[ensemble Monte Carlo (on r²SCAN's valleys corrected by HSE06)] Cd3 Na1 O4 Rb1 (space group #8): maximum of the electron velocity–field curve at 600 K = 1.466 10⁷ cm/s, applied field at 600 K needed to bring electrons to 90% of their highest drift velocity = 220 kV/cm, MC-simulated electron mobility μn along the applied field at T = 600 K = 69 cm2/V·s, electron ⟨E⟩ at 100 kV/cm, 600 K = 0.105 eV, electron ⟨v⟩ over the first 50 nm travelled at F = 100 kV/cm and T = 600 K = 0.62 10⁷ cm/s, drift velocity of electrons at 600 K in an electric field of 100 kV/cm = 0.66 10⁷ cm/s